Calculated properties

| formula | symmetry | functional | r2SCAN gap without SOC [eV] | measured |
|---|---|---|---|---|
| Hf2Ni2InBi | I-42d | r2SCAN | 0.41 | - |
| Cs2PbSn2S4 | C2/m | r2SCAN | 1.05 | - |
| Rb4Ce3S8 | R-3m | r2SCAN | 1.09 | - |
| Li4Ca2MgSi2N6 | C2/m | r2SCAN | 3.80 | - |
| C36H42O2 | P-1 | r2SCAN | 2.03 | - |
| TlCuPS3 | P21/c | r2SCAN | 2.37 | - |
| RbNbS6 | Cc | r2SCAN | 1.99 | - |
| ordered Ge0.5Si0.5 | C2/m | r2SCAN | 1.02 | Ge0.5Si0.5 (alloy, amorphous): optical gap 1.45 eV (film, hydrogenated a-Si,Ge:H, about 50 at.% Ge, glow discharge, Tauc plot) |
| C10H9ClN2O4 | Pc | r2SCAN | 3.05 | - |
| C4H6ClN3O4 | P21/c | r2SCAN | 3.24 | - |
| Hf2RuPdBi2 | I-42d | r2SCAN | 0.34 | - |
| La4NiO8 | Cmmm | r2SCAN | 1.05 | - |